First-principles data

Within HSE06, the orthorhombic Sn₂AuCu₂Ag (010) surface (Cmcm) (thickness t = 6.3 Å) is found to have a calculated bandgap energy of 0.00 eV.

cubic Ru₆Hf₂C (Fm3̄m) was studied in PET-OMat-S (machine-learned potential), where its polycrystalline longitudinal sound velocity equals 5.440 km s⁻¹, its aggregate shear-wave velocity VS equals 2.783 km s⁻¹ and its Debye temperature from elastic constants equals 383.2 K.

The (001) surface of θ-CuGa2 (P4/mmm) (5.8 Å film) was studied in HSE06, where its calculated bandgap energy equals 0.00 eV.

Within HSE06, the tetragonal SrGeN₂ (110) surface (I4̄2d) (thickness t = 4.0 Å) is found to have a VBM depth below vacuum of 4.33 eV.

Within MACE-MPA-0 (machine-learned potential), orthorhombic Rh₅NiMnTa (Pmmm) is found to have an atomic volume of 14.2 Å3/atom.

monoclinic SnGaBa₂As (P2₁/m) was studied in HSE12s+SOC, where its calculated minimum direct band gap equals 0.550 eV.

Within r²SCAN, orthorhombic Al₄Ni₂MoTi (Pmm2) is found to have a cell length a of 2.814 angstrom, a lattice parameter b of 4.338 angstrom and a unit cell dimension c of 9.046 angstrom.

Within PET-OMat-S (machine-learned potential), tetragonal RuK₂Cl₄Br₂ (I4/mmm) (remark: without LO-TO splitting) is found to have a highest phonon wavenumber at q = 0 (without LO–TO splitting) of 309 1/cm.

the monoclinic PdIrHf₂ (001) surface (C2/m) (thickness t = 19.9 Å) was studied in SevenNet-0 (machine-learned potential), where its surface formation energy equals 1.51 J/m2.

Within r²SCAN+rVV10, bismuth at the silicon position (BiSi) in Ti₂CSi MAX phase (on 1 of 8 sublattice sites) is found to have a density of states N(E) averaged over approximately EF ± 0.4 eV of 0.385 states/eV per atom.

Ba4GaGe7 (P-6m2) was studied in r²SCAN, where its atomic volume equals 28.1 Å3/atom.

Within GGA-PBEsol, a neutral germanium-on-arsenic antisite (GeAs) in trigonal Hf₆GeAs₂ (P31m) (vs. pure elements, 27 atoms/cell) is found to have an E_form of 0.26 eV.